Simulation summary

TiSnPtS6 (R3, no. 146) by PBEsol+DMFT → long-time d-shell moment in the paramagnet (maximum over sites) 0.000 μB, largest instantaneous d-shell magnetic moment 1.396 μB
HfFeIrTl (F-43m, no. 216) by PBEsol+DMFT → long-time d-shell moment in the paramagnet (maximum over sites) 0.753 μB, largest instantaneous d-shell magnetic moment 1.892 μB, m*/m_band 2.101
BaNiGa2 (R-3m, no. 166), lattice fixed to that of BaIrGa2 by PBEsol+DMFT → long-time d-shell moment in the paramagnet (maximum over sites) 0.062 μB, largest instantaneous d-shell magnetic moment 0.980 μB, m*/m_band 1.110
NbMnTe4 (P2/m, no. 10) by PBEsol+DMFT → long-time d-shell moment in the paramagnet (maximum over sites) 3.513 μB, largest instantaneous d-shell magnetic moment 3.676 μB
Mn4HgSeTe4 (I-4, no. 82), lattice fixed to that of Cd4HgSeTe4 by PBEsol+DMFT → long-time d-shell moment in the paramagnet (maximum over sites) 4.849 μB, largest instantaneous d-shell magnetic moment 4.865 μB
Zr2MoPd (P4/mmm) by PBEsol+DMFT → long-time d-shell moment in the paramagnet (maximum over sites) 0.119 μB, largest instantaneous d-shell magnetic moment 1.730 μB, m*/m_band 1.062
NiAl4Si (P4/mmm, no. 123) by PBEsol+DMFT → long-time d-shell moment in the paramagnet (maximum over sites) 0.022 μB, largest instantaneous d-shell magnetic moment 0.949 μB, m*/m_band 1.026
YRuIr (Imma), +3% biaxial strain in the (001) plane, other dimensions held by PBEsol+DMFT → long-time d-shell moment in the paramagnet (maximum over sites) 0.239 μB, largest instantaneous d-shell magnetic moment 1.594 μB, m*/m_band 1.170
Fe2AlB2 MAB phase by PBEsol+DMFT → long-time d-shell moment in the paramagnet (maximum over sites) 0.727 μB, largest instantaneous d-shell magnetic moment 1.795 μB, m*/m_band 2.224
NaLuRuH6 (F-43m, no. 216), +2.25% [110]/[001] shear strain by PBEsol+DMFT → long-time d-shell moment in the paramagnet (maximum over sites) 0.000 μB, largest instantaneous d-shell magnetic moment 1.280 μB
Fe3PdP (Pm-3m) by PBEsol+DMFT → long-time d-shell moment in the paramagnet (maximum over sites) 2.249 μB, largest instantaneous d-shell magnetic moment 2.517 μB
Ru7Cu (Fm-3m) by PBEsol+DMFT → long-time d-shell moment in the paramagnet (maximum over sites) 0.263 μB, largest instantaneous d-shell magnetic moment 1.607 μB, m*/m_band 1.329
η-Ti3N2 by PBEsol+DMFT → long-time d-shell moment in the paramagnet (maximum over sites) 0.187 μB, largest instantaneous d-shell magnetic moment 1.567 μB, m*/m_band 1.244
TiHfTaGe6 (P2, no. 3), at 4.5 GPa by PBEsol+DMFT → long-time d-shell moment in the paramagnet (maximum over sites) 0.086 μB, largest instantaneous d-shell magnetic moment 1.626 μB, m*/m_band 1.045
YNi2GeAs (Fmm2) by PBEsol+DMFT → long-time d-shell moment in the paramagnet (maximum over sites) 0.042 μB, largest instantaneous d-shell magnetic moment 0.966 μB, m*/m_band 1.179
FeCo4Ni (P3m1, no. 156) by PBEsol+DMFT → long-time d-shell moment in the paramagnet (maximum over sites) 1.650 μB, largest instantaneous d-shell magnetic moment 2.337 μB, m*/m_band 2.375